First-principles data

Compound; Space group; Theory; Modulus of rigidity [GPa]; Young's modulus (Y) [GPa]; Negative ratio of transverse to axial strain; Theoretical density [g cm⁻³]; Bulk modulus of elasticity [GPa]; Elastic anisotropy (universal index)
C2H12Cl2N8O10Sr; P-1; r2SCAN+rVV10; 8.0; 21.4; 0.34; 2.17; 21.6; 0.83